Pb4Ge3Si3 [Imm2], in the Sn4Ge3Si3 lattice | r²SCAN+rVV10 | near-Fermi-level density of states (DOS, window half-width ≈ 0.2 eV): 0.129 states/eV per atom
L21 MnCo2Si, under biaxial strain of -0.5% in the (001) plane | LAK | near-Fermi-level density of states (DOS, window half-width ≈ 0.2 eV): 0.266 states/eV per atom | mean Fermi velocity ⟨vF⟩: 6.045 10⁵ m/s | spin polarization P close to the Fermi level: 90.76 % | largest local spin magnetic moment μ_spin: 3.201 Bohr magnetons; vs measured: unstrained MnCo2Si (L21, Fm-3m): ordered moment = 3.6 μB (for Mn)
MoRh [P-6m2] | optB88-vdW | near-Fermi-level density of states (DOS, window half-width ≈ 0.2 eV): 0.962 states/eV per atom | mean Fermi velocity ⟨vF⟩: 4.777 10⁵ m/s | intraband plasma frequency ωp (isotropic average): 6.907 eV | Drude ħω_p (ab-plane component): 7.146 eV | intraband plasma energy for polarisation parallel to the c axis: 6.403 eV | ρ × λ (directional average): 5.941 10⁻¹⁶ Ω m²
RhSn [P63/mmc] | WC | near-Fermi-level density of states (DOS, window half-width ≈ 0.2 eV): 0.373 states/eV per atom
TiPdPtGa intermetallic [F-43m], in the TiPdNiGa lattice | DFT (r2SCAN) | near-Fermi-level density of states (DOS, window half-width ≈ 0.2 eV): 0.677 states/eV per atom | mean Fermi velocity ⟨vF⟩: 3.465 10⁵ m/s
Nb2PtAl3 intermetallic [P3m1] | DFT (PBEsol) | near-Fermi-level density of states (DOS, window half-width ≈ 0.2 eV): 0.711 states/eV per atom
La2AgIn3 [P3m1], at 1.5 GPa | hybrid DFT (HSE06) | near-Fermi-level density of states (DOS, window half-width ≈ 0.2 eV): 0.133 states/eV per atom
VPt5 intermetallic [Cmmm] | hybrid DFT (HSE06) | near-Fermi-level density of states (DOS, window half-width ≈ 0.2 eV): 0.565 states/eV per atom | spin polarization P close to the Fermi level: 23.31 % | largest local spin magnetic moment μ_spin: 1.900 Bohr magnetons